{"formula": "magnesium telluride (MgTe)", "sg": "#194", "case": "at 4 GPa", "xc": "PBEsol", "onset of strong absorption (10 per μm) [eV]": 3.191, "reflectance at 589 nm [%]": 24.99, "refractive index at 589 nm": 2.999, "extinction coefficient at 589 nm": 0.035, "refractive index at 193 nm": 1.329, "extinction coefficient at 193 nm": 2.556}
{"formula": "Sc3Ti5P8", "sg": "R-3m", "xc": "AM05", "remark": "doubtful: it includes the strain energy of another functional's geometry", "formation energy [eV/atom]": -1.3}
{"formula": "SrAg6As2", "sg": "P4/mmm", "xc": "LDA", "remark": "doubtful: it includes the strain energy of another functional's geometry", "formation energy [eV/atom]": -0.2}
{"formula": "LaY₄AlO₉", "sg": "#8", "xc": "ωB97X", "calculated band gap [eV]": 10.4}
{"formula": "Mg₂HfZrN₄", "sg": "#10", "case": "+1% biaxial strain in the (001) plane", "xc": "PBEsol", "hole mass (harmonic mean over directions) [m_e]": 0.469, "energy relative to the unstrained cell [meV/atom]": 3.095, "mean in-plane stress, positive in tension [GPa]": 4.345}
{"formula": "FeAg₂CuO₄", "sg": "#10", "xc": "r2SCAN-L", "calculated band gap [eV]": 0.0}
{"formula": "ZrNbCN", "sg": "#51", "case": "+1% biaxial strain in the (001) plane", "xc": "PBEsol+DMFT", "largest lasting moment of a d shell in the paramagnet [μB]": 0.038, "largest instantaneous moment of a d shell [μB]": 1.646, "mass enhancement of the quasiparticles": 1.042}
{"formula": "RhCo5Ni4", "sg": "P3m1", "xc": "SevenNet-0 (machine-learned potential)", "lowest optical phonon at the zone centre (negative if imaginary) [cm⁻¹]": 37.30}